According to r²SCAN, a neutral aluminum-site vacancy in orthorhombic Hf2Ti2Al3 (space group Cmmm, #65) (28-atom cell) has an electronic DOS in a window of about ±0.4 eV centered on the Fermi energy of 0.617 states/eV per atom.

According to HISS, orthorhombic Sr3In2Sn2 (space group Immm, #71) has an electronic DOS in a window of about ±0.4 eV centered on the Fermi energy of 0.258 states/eV per atom.

At the MS0 level, a neutral Ge-on-Co antisite (site 3 of 5) in FeCo14Ge (space group P4/mmm) (32-atom cell) (remark: doubtful: the cells may be in different spin or electronic states, so their differences needn't come from the stated change) shows an electronic DOS in a window of about ±0.4 eV centered on the Fermi energy of 0.643 states/eV per atom, a spin polarization ratio near the Fermi energy of -27.99 %, a M_tot per cell of 48.18 μB and a largest atomic spin magnetic moment of 2.741 μB.

According to r²SCAN+SOC, a neutral C interstitial in Nb3Mo13 (space group Amm2) (32-atom cell) has an electronic DOS in a window of about ±0.4 eV centered on the Fermi energy of 0.547 states/eV per atom.